DFT results

Mg5Zn (P-6m2), (11-20) surface, 6.3 Å film by DFT (LDA) (remark: doubtful: it includes the strain energy of another functional's geometry) -> surface energy 0.9 J/m2
Ta₂Nb(101̄0) (P3̄m1), slab thickness = 8.0 Å by PET-MAD-S 1.6 (machine-learned potential) -> surface energy 2.9 J/m2
IrIn (C2/m), (010) surface, 8.9 Å film by HSE03 (remark: doubtful: it includes the strain energy of another functional's geometry) -> surface energy 1.3 J/m2
TaNbCo(110) (Fmmm), slab thickness = 6.4 Å by DFT-HSE06 (remark: doubtful: it includes the strain energy of another functional's geometry) -> surface energy 3.0 J/m2
MgPtPd₄(010) (Cmmm), slab thickness = 5.8 Å by r2SCAN+SOC (remark: doubtful: it includes the strain energy of another functional's geometry) -> surface energy 1.7 J/m2
TaPd(110) (P4/nmm), slab thickness = 9.3 Å by r2SCAN+SOC (remark: doubtful: it includes the strain energy of another functional's geometry) -> surface energy 2.3 J/m2
BaTlSb (P63mc), (10-10) surface, 16.7 Å film by WC (remark: doubtful: it includes the strain energy of another functional's geometry) -> surface energy 0.7 J/m2
ScTi₂Ga₄(101) (I4/mmm), slab thickness = 4.2 Å by DFT-HSE06 (remark: doubtful: it includes the strain energy of another functional's geometry) -> surface energy 1.6 J/m2
Co₄Ni₅(100) (I4/mmm), slab thickness = 14.7 Å by DFT-HSE06 (remark: doubtful: it includes the strain energy of another functional's geometry) -> surface energy 1.7 J/m2
Sc6In2O (Fm-3m), (111) surface, 20.5 Å film by SG4 (remark: doubtful: it includes the strain energy of another functional's geometry) -> surface energy 1.4 J/m2
Ir₃Ge(101) (I4/mcm), slab thickness = 8.8 Å by optB86b-vdW (remark: doubtful: it includes the strain energy of another functional's geometry) -> surface energy 2.3 J/m2
ordered Ba₀.₅Ca₀.₅Te₂(100) (P4/nbm), slab thickness = 13.8 Å by DFT-HSE06 -> surface energy 0.4 J/m2
YPo(101̄0) (Fm3̄m), slab thickness = 3.8 Å by PET-MAD-S 1.6 (machine-learned potential) -> surface energy 0.6 J/m2
MgTbNi(001) (Cmcm), slab thickness = 9.8 Å by DFT-PBEsol -> surface energy 1.2 J/m2
Hf₅MoRu₄(110) (P4/mmm), slab thickness = 6.8 Å by DFT-r2SCAN -> surface energy 2.6 J/m2
Nb₃WMo₂(100) (Cmmm), slab thickness = 4.5 Å by DFT-r2SCAN (remark: doubtful: the cells may differ in a second way, such as a distortion that only some of them made, so their differences needn't come from the stated change) -> surface energy 2.7 J/m2
TiMo₈(100) (I4/mmm), slab thickness = 9.4 Å by PET-OMat-S (machine-learned potential) -> surface energy 3.4 J/m2
RbSbF3Br (P-1), (010) surface, 20.4 Å film by r2SCAN+D4 (remark: doubtful: it includes the strain energy of another functional's geometry) -> surface energy 0.2 J/m2
Mn2CoSb (F-43m), (110) surface, 6.3 Å film by DFT-PBEsol (remark: doubtful) -> surface energy 1.7 J/m2
AuSn(010) (Pnma), slab thickness = 10.7 Å by DFT-PBEsol -> surface energy 0.7 J/m2
LiAlTe2 (I-42d), (110) surface, 20.2 Å film by LAK (remark: doubtful: it includes the strain energy of another functional's geometry) -> surface energy 0.4 J/m2
La3Co (Pnma), (001) surface, 16.2 Å film by AM05 (remark: doubtful: it includes the strain energy of another functional's geometry) -> surface energy 1.1 J/m2
Heusler MnCu₂In(110), slab thickness = 4.3 Å by DFT-r2SCAN -> surface energy 1.2 J/m2
VPdS2 (P-6m2), (11-20) surface, 9.2 Å film by TM (remark: doubtful: it includes the strain energy of another functional's geometry) -> surface energy 1.2 J/m2